Computed values

Task: estimate the r²SCAN result for Br2 I1 Li3 [Cmc2$_{1}$, orthorhombic].
Answer: highest piezoelectric coupling k² for thickness-longitudinal vibration 4.9 %, maximum longitudinal piezoelectric strain coefficient 15.8 pC/N, maximum longitudinal piezoelectric stress coefficient 0.26 C/m2, g$_{33}$,max 308.4 mV m/N, hydrostatic charge constant (d$_{h}$) 0.3 pC/N and largest shear piezoelectric strain constant 21.6 pC/N

Q: What does r²SCAN give for CsV3O6(SeO3)2 [P63]?
A: The highest piezoelectric coupling k² for thickness-longitudinal vibration is 0.5 %, the maximum longitudinal piezoelectric strain coefficient is 1.7 pC/N, the maximum longitudinal piezoelectric stress coefficient is 0.14 C/m2, the largest transverse piezoelectric stress coefficient e$_{31}$,f of a film clamped in plane is 0.14 C/m2, the g$_{33}$,max is 27.2 mV m/N and the largest ratio of the squared effective piezoelectric coefficient e$_{31}$,f to the absolute permittivity is 0.3 GPa.

Task: estimate the r²SCAN result for Na2 O3 Te1 [Cc, monoclinic].
Answer: highest piezoelectric coupling k² for thickness-longitudinal vibration 16.2 %, maximum longitudinal piezoelectric strain coefficient 15.2 pC/N, maximum longitudinal piezoelectric stress coefficient 0.93 C/m2, largest transverse piezoelectric stress coefficient e$_{31}$,f of a film clamped in plane 0.55 C/m2, g$_{33}$,max 206.2 mV m/N and largest ratio of the squared effective piezoelectric coefficient e$_{31}$,f to the absolute permittivity 4.1 GPa

Q: What does r²SCAN give for Hf1 O3 Pb1 [R3m, rhombohedral]?
A: The highest piezoelectric coupling k² for thickness-longitudinal vibration is 14.2 %, the maximum longitudinal piezoelectric strain coefficient is 25.5 pC/N, the maximum longitudinal piezoelectric stress coefficient is 3.70 C/m2, the g$_{33}$,max is 53.8 mV m/N, the hydrostatic charge constant (d$_{h}$) is 9.4 pC/N and the largest shear piezoelectric strain constant is 56.6 pC/N.

Q: What does r²SCAN give for Na2 O20 P1 Si2 Sr2 Ti4 V1 [P1, triclinic]?
A: The highest piezoelectric coupling k² for thickness-longitudinal vibration is 26.8 %, the maximum longitudinal piezoelectric stress coefficient is 7.15 C/m2, the largest transverse piezoelectric stress coefficient e$_{31}$,f of a film clamped in plane is 3.38 C/m2, the largest ratio of the squared effective piezoelectric coefficient e$_{31}$,f to the absolute permittivity is 15.5 GPa, the hydrostatic charge constant (d$_{h}$) is 29.1 pC/N and the maximum thickness-shear mode (TSM) coupling k² is 20.0 %.

Task: estimate the r²SCAN result for K4 O18 Si3 Ta4 [P$\bar{4}$3m, cubic].
Answer: highest piezoelectric coupling k² for thickness-longitudinal vibration 2.4 %, maximum longitudinal piezoelectric strain coefficient 5.7 pC/N, maximum longitudinal piezoelectric stress coefficient 1.00 C/m2, largest transverse piezoelectric stress coefficient e$_{31}$,f of a film clamped in plane 0.90 C/m2, g$_{33}$,max 35.7 mV m/N and largest ratio of the squared effective piezoelectric coefficient e$_{31}$,f to the absolute permittivity 5.2 GPa

Q: What does r²SCAN give for F3 K1 Sn1 [R3c, rhombohedral]?
A: The highest piezoelectric coupling k² for thickness-longitudinal vibration is 26.7 %, the maximum longitudinal piezoelectric stress coefficient is 0.57 C/m2, the largest transverse piezoelectric stress coefficient e$_{31}$,f of a film clamped in plane is 0.96 C/m2, the largest ratio of the squared effective piezoelectric coefficient e$_{31}$,f to the absolute permittivity is 10.0 GPa, the hydrostatic charge constant (d$_{h}$) is 17.5 pC/N and the lowest principal piezoelectric d coefficient (E ∥ polar axis) is 0.9 pC/N.

Q: What does r²SCAN give for huntite-type HoAl$_{3}$(BO$_{3}$)$_{4}$?
A: The highest piezoelectric coupling k² for thickness-longitudinal vibration is 2.3 %, the maximum longitudinal piezoelectric strain coefficient is 5.5 pC/N, the maximum longitudinal piezoelectric stress coefficient is 0.93 C/m2, the largest transverse piezoelectric stress coefficient e$_{31}$,f of a film clamped in plane is 1.52 C/m2, the g$_{33}$,max is 55.5 mV m/N and the largest ratio of the squared effective piezoelectric coefficient e$_{31}$,f to the absolute permittivity is 26.5 GPa.

Task: estimate the r2SCAN+rVV10 result for F1 I2 K1 O5 [Cm, monoclinic].
Answer: highest piezoelectric coupling k² for thickness-longitudinal vibration 42.8 %, maximum longitudinal piezoelectric strain coefficient 63.0 pC/N, maximum longitudinal piezoelectric stress coefficient 2.70 C/m2, largest transverse piezoelectric stress coefficient e$_{31}$,f of a film clamped in plane 0.69 C/m2, g$_{33}$,max 400.2 mV m/N and largest ratio of the squared effective piezoelectric coefficient e$_{31}$,f to the absolute permittivity 5.0 GPa

Task: estimate the r²SCAN result for Mo1 O3 [R3c, rhombohedral].
Answer: highest piezoelectric coupling k² for thickness-longitudinal vibration 65.0 %, maximum longitudinal piezoelectric strain coefficient 165.9 pC/N, maximum longitudinal piezoelectric stress coefficient 4.23 C/m2, largest transverse piezoelectric stress coefficient e$_{31}$,f of a film clamped in plane 6.71 C/m2, g$_{33}$,max 176.5 mV m/N and largest ratio of the squared effective piezoelectric coefficient e$_{31}$,f to the absolute permittivity 76.9 GPa

Q: What does r2SCAN+rVV10 give for As2 Ca2 Cd1 [Cmc2$_{1}$, orthorhombic]?
A: The highest piezoelectric coupling k² for thickness-longitudinal vibration is 8.9 %, the maximum longitudinal piezoelectric strain coefficient is 28.4 pC/N, the maximum longitudinal piezoelectric stress coefficient is 0.90 C/m2, the largest transverse piezoelectric stress coefficient e$_{31}$,f of a film clamped in plane is 1.16 C/m2, the g$_{33}$,max is 145.1 mV m/N and the largest ratio of the squared effective piezoelectric coefficient e$_{31}$,f to the absolute permittivity is 7.6 GPa.

Q: What does r²SCAN give for Na2(NO2)(NO3) [C2]?
A: The highest piezoelectric coupling k² for thickness-longitudinal vibration is 7.5 % and the maximum longitudinal piezoelectric stress coefficient is 0.46 C/m2.

Task: estimate the r²SCAN result for Ga1 Na1 S2 [I$\bar{4}$2d, tetragonal].
Answer: highest piezoelectric coupling k² for thickness-longitudinal vibration 5.5 %, maximum longitudinal piezoelectric stress coefficient 0.51 C/m2, largest transverse piezoelectric stress coefficient e$_{31}$,f of a film clamped in plane 1.23 C/m2, largest ratio of the squared effective piezoelectric coefficient e$_{31}$,f to the absolute permittivity 17.0 GPa, hydrostatic charge constant (d$_{h}$) 0.0 pC/N and maximum thickness-shear mode (TSM) coupling k² 28.7 %

Task: estimate the r2SCAN+rVV10 result for Cu2ZnCl4 [I-42m].
Answer: highest piezoelectric coupling k² for thickness-longitudinal vibration 4.5 %, maximum longitudinal piezoelectric strain coefficient 12.4 pC/N, maximum longitudinal piezoelectric stress coefficient 0.35 C/m2, largest transverse piezoelectric stress coefficient e$_{31}$,f of a film clamped in plane 0.35 C/m2, g$_{33}$,max 211.4 mV m/N and largest ratio of the squared effective piezoelectric coefficient e$_{31}$,f to the absolute permittivity 2.2 GPa

Q: What does r2SCAN+rVV10 give for Zn2(NH2)Br3 [Pc]?
A: The highest piezoelectric coupling k² for thickness-longitudinal vibration is 7.2 %, the maximum longitudinal piezoelectric strain coefficient is 15.5 pC/N, the maximum longitudinal piezoelectric stress coefficient is 0.32 C/m2, the largest transverse piezoelectric stress coefficient e$_{31}$,f of a film clamped in plane is 0.18 C/m2, the g$_{33}$,max is 279.6 mV m/N and the largest ratio of the squared effective piezoelectric coefficient e$_{31}$,f to the absolute permittivity is 0.7 GPa.

Q: What does r²SCAN give for F4 H3 K1 [R3, rhombohedral]?
A: The highest piezoelectric coupling k² for thickness-longitudinal vibration is 1.9 % and the maximum longitudinal piezoelectric stress coefficient is 0.12 C/m2.

Task: estimate the r²SCAN result for Ca1 H6 Ir1 Rb1 [F$\bar{4}$3m, cubic].
Answer: highest piezoelectric coupling k² for thickness-longitudinal vibration 26.4 %, maximum longitudinal piezoelectric stress coefficient 1.35 C/m2, largest transverse piezoelectric stress coefficient e$_{31}$,f of a film clamped in plane 2.20 C/m2, largest ratio of the squared effective piezoelectric coefficient e$_{31}$,f to the absolute permittivity 27.1 GPa, hydrostatic charge constant (d$_{h}$) 0.0 pC/N and maximum thickness-shear mode (TSM) coupling k² 70.0 %

Q: What does r2SCAN+rVV10 give for CsGeI3 [R3m]?
A: The highest piezoelectric coupling k² for thickness-longitudinal vibration is 13.9 %, the maximum longitudinal piezoelectric strain coefficient is 32.6 pC/N, the maximum longitudinal piezoelectric stress coefficient is 0.74 C/m2, the largest transverse piezoelectric stress coefficient e$_{31}$,f of a film clamped in plane is 0.20 C/m2, the g$_{33}$,max is 210.3 mV m/N and the largest ratio of the squared effective piezoelectric coefficient e$_{31}$,f to the absolute permittivity is 0.2 GPa.

Task: estimate the r²SCAN result for K1 Li2 Nb1 S4 [I$\bar{4}$2m, tetragonal].
Answer: highest piezoelectric coupling k² for thickness-longitudinal vibration 1.1 %, maximum longitudinal piezoelectric strain coefficient 7.5 pC/N, maximum longitudinal piezoelectric stress coefficient 0.19 C/m2, largest transverse piezoelectric stress coefficient e$_{31}$,f of a film clamped in plane 0.33 C/m2, g$_{33}$,max 95.0 mV m/N and largest ratio of the squared effective piezoelectric coefficient e$_{31}$,f to the absolute permittivity 1.2 GPa

Task: estimate the r²SCAN result for Ce5 O13 Sm2 [R3m, rhombohedral].
Answer: highest piezoelectric coupling k² for thickness-longitudinal vibration 0.6 %, maximum longitudinal piezoelectric strain coefficient 4.3 pC/N, maximum longitudinal piezoelectric stress coefficient 0.58 C/m2, largest transverse piezoelectric stress coefficient e$_{31}$,f of a film clamped in plane 0.51 C/m2, g$_{33}$,max 19.2 mV m/N and largest ratio of the squared effective piezoelectric coefficient e$_{31}$,f to the absolute permittivity 1.1 GPa

Q: What does r2SCAN+rVV10 give for RbZn2Cl5 [P31m]?
A: The highest piezoelectric coupling k² for thickness-longitudinal vibration is 11.6 %, the maximum longitudinal piezoelectric strain coefficient is 17.1 pC/N, the maximum longitudinal piezoelectric stress coefficient is 0.37 C/m2, the largest transverse piezoelectric stress coefficient e$_{31}$,f of a film clamped in plane is 0.13 C/m2, the g$_{33}$,max is 334.0 mV m/N and the largest ratio of the squared effective piezoelectric coefficient e$_{31}$,f to the absolute permittivity is 0.2 GPa.

Q: What does r2SCAN+rVV10 give for Ag1 Br3 Ge1 [R3c, rhombohedral]?
A: The highest piezoelectric coupling k² for thickness-longitudinal vibration is 6.3 %, the maximum longitudinal piezoelectric strain coefficient is 31.9 pC/N, the maximum longitudinal piezoelectric stress coefficient is 0.59 C/m2, the g$_{33}$,max is 193.0 mV m/N, the hydrostatic charge constant (d$_{h}$) is 9.0 pC/N and the largest shear piezoelectric strain constant is 35.0 pC/N.

Q: What does r²SCAN give for NaBiW2O8 [I-4]?
A: The highest piezoelectric coupling k² for thickness-longitudinal vibration is 0.0 %, the maximum longitudinal piezoelectric strain coefficient is 4.4 pC/N, the maximum longitudinal piezoelectric stress coefficient is 0.09 C/m2, the largest transverse piezoelectric stress coefficient e$_{31}$,f of a film clamped in plane is 0.67 C/m2, the g$_{33}$,max is 15.5 mV m/N and the largest ratio of the squared effective piezoelectric coefficient e$_{31}$,f to the absolute permittivity is 1.5 GPa.

Q: What does r²SCAN give for Ba1 H5 Na1 Pt1 [Imm2, orthorhombic]?
A: The highest piezoelectric coupling k² for thickness-longitudinal vibration is 11.3 %, the maximum longitudinal piezoelectric stress coefficient is 0.67 C/m2, the largest transverse piezoelectric stress coefficient e$_{31}$,f of a film clamped in plane is 0.91 C/m2, the hydrostatic charge constant (d$_{h}$) is 5.6 pC/N and the lowest principal piezoelectric d coefficient (E ∥ polar axis) is -17.1 pC/N.

Task: estimate the r²SCAN result for C1 Ca1 F1 K1 O3 [P$\bar{6}$m2, hexagonal].
Answer: highest piezoelectric coupling k² for thickness-longitudinal vibration 0.8 %, maximum longitudinal piezoelectric strain coefficient 3.7 pC/N, maximum longitudinal piezoelectric stress coefficient 0.27 C/m2, g$_{33}$,max 46.1 mV m/N, hydrostatic charge constant (d$_{h}$) 0.0 pC/N and largest shear piezoelectric strain constant 7.4 pC/N

Task: estimate the r²SCAN result for B1 F1 O2 Pb1 [P2$_{1}$, monoclinic].
Answer: highest piezoelectric coupling k² for thickness-longitudinal vibration 3.5 %, maximum longitudinal piezoelectric stress coefficient 1.41 C/m2, largest transverse piezoelectric stress coefficient e$_{31}$,f of a film clamped in plane 0.56 C/m2 and largest ratio of the squared effective piezoelectric coefficient e$_{31}$,f to the absolute permittivity 2.4 GPa

Q: What does r²SCAN give for Ge1 O7 Zr3 [R3m, rhombohedral]?
A: The highest piezoelectric coupling k² for thickness-longitudinal vibration is 5.2 %, the maximum longitudinal piezoelectric strain coefficient is 10.0 pC/N, the maximum longitudinal piezoelectric stress coefficient is 1.79 C/m2, the largest transverse piezoelectric stress coefficient e$_{31}$,f of a film clamped in plane is 1.89 C/m2, the g$_{33}$,max is 47.0 mV m/N and the largest ratio of the squared effective piezoelectric coefficient e$_{31}$,f to the absolute permittivity is 17.8 GPa.

Q: What does r²SCAN give for B2 Cs1 Nb1 O6 [Cm, monoclinic]?
A: The highest piezoelectric coupling k² for thickness-longitudinal vibration is 30.0 %, the maximum longitudinal piezoelectric strain coefficient is 32.5 pC/N, the maximum longitudinal piezoelectric stress coefficient is 1.69 C/m2, the largest transverse piezoelectric stress coefficient e$_{31}$,f of a film clamped in plane is 1.20 C/m2, the g$_{33}$,max is 256.5 mV m/N and the largest ratio of the squared effective piezoelectric coefficient e$_{31}$,f to the absolute permittivity is 12.9 GPa.

Q: What does r2SCAN+rVV10 give for Cl4 Li1 Na1 Zn1 [Pna2$_{1}$, orthorhombic]?
A: The highest piezoelectric coupling k² for thickness-longitudinal vibration is 18.0 %, the maximum longitudinal piezoelectric stress coefficient is 0.47 C/m2, the largest transverse piezoelectric stress coefficient e$_{31}$,f of a film clamped in plane is 0.55 C/m2, the largest ratio of the squared effective piezoelectric coefficient e$_{31}$,f to the absolute permittivity is 5.9 GPa and the maximum thickness-shear mode (TSM) coupling k² is 32.8 %.

Task: estimate the r²SCAN result for H1 Na2 O4 P1 [Pmn2$_{1}$, orthorhombic].
Answer: highest piezoelectric coupling k² for thickness-longitudinal vibration 15.3 %, maximum longitudinal piezoelectric strain coefficient 10.8 pC/N, maximum longitudinal piezoelectric stress coefficient 0.90 C/m2, largest transverse piezoelectric stress coefficient e$_{31}$,f of a film clamped in plane 0.36 C/m2, g$_{33}$,max 193.0 mV m/N and largest ratio of the squared effective piezoelectric coefficient e$_{31}$,f to the absolute permittivity 3.3 GPa

Q: What does r2SCAN+rVV10 give for Cl4 Li1 Tl1 [I$\bar{4}$, tetragonal]?
A: The highest piezoelectric coupling k² for thickness-longitudinal vibration is 6.0 %, the maximum longitudinal piezoelectric strain coefficient is 17.6 pC/N, the maximum longitudinal piezoelectric stress coefficient is 0.28 C/m2, the largest transverse piezoelectric stress coefficient e$_{31}$,f of a film clamped in plane is 0.29 C/m2, the g$_{33}$,max is 279.3 mV m/N and the largest ratio of the squared effective piezoelectric coefficient e$_{31}$,f to the absolute permittivity is 1.4 GPa.

Q: What does r²SCAN give for cubic ZrOS?
A: The highest piezoelectric coupling k² for thickness-longitudinal vibration is 1.3 %, the maximum longitudinal piezoelectric strain coefficient is 5.4 pC/N, the maximum longitudinal piezoelectric stress coefficient is 0.66 C/m2, the largest transverse piezoelectric stress coefficient e$_{31}$,f of a film clamped in plane is 0.67 C/m2, the g$_{33}$,max is 34.8 mV m/N and the largest ratio of the squared effective piezoelectric coefficient e$_{31}$,f to the absolute permittivity is 3.0 GPa.